Simulation summary

In experiments on undoped La2O3 (P-3m1), the band gap is 6.0 eV (approximate). Calculations on Si on the O site (Si$_\text{O}$) (6-fold site) in hexagonal lanthanum(III) oxide (dopant: Si, 5.56%) with RS-DDH (remark: doubtful) yield a calculated widest gap near the Fermi level of 1.076 eV.